Y_Si–V_Si defect complex in YSi (space group Cmcm, no. 63) was studied in PBEsol (remark: the same calculation in r2SCAN missed its lab check on diffusion in compounds; a lower path may exist), where its migration barrier along b equals 4.19 eV and its activation energy Q for diffusion ∥ b, defect formation energy plus migration barrier, stoichiometric compound at 300 °C equals 9.59 eV.